Cu5Zn2Ge [I4/mmm] / r²SCAN / nearest neighbours (Cu–Zn): 2.54 Å / nearest neighbours (Cu–Cu): 2.56 Å / nearest neighbours (Cu–Ge): 2.56 Å
BaSnV2O8 [P-3] / r²SCAN / bulk modulus: 30 GPa